Simulation summary

| Compound | Symmetry | Case | Functional | Remark | Classical capture barrier from the configuration-coordinate curves (hole capture at charge -2) [eV] | Marcus capture barrier (hole capture at charge -2) [eV] |
|---|---|---|---|---|---|---|
| monoclinic HfO2 | P21/c | C on O's site next to La on Hf's site, on the O site with 4 Hf neighbours at a mean 2.20 Å, net spin 0 μB at charge -1 and 1 μB at charge -2, in a metastable form at charge -1 | hybrid DFT (HSE06) | a lower electronic state was found; the host also self-traps holes; such barriers missed their lab check, and real ones can be far lower | 1.10 | 0.96 |